First-principles data

Formula & Symmetry & Method & Result \\
\hline
Zn$_2$Au$_4$MgCa & R$\bar{3}$m & r2SCAN & C11 144 GPa; C12 76.7 GPa; C13 53.6 GPa; C33 66.2 GPa; C44 24.1 GPa; C14 -18.3 GPa \\
In$_3$AuPd$_2$Sc$_3$ & P$\bar{6}$2m & r2SCAN & C11 180 GPa; C12 84.4 GPa; C13 80.4 GPa; C33 118 GPa; C44 49.8 GPa \\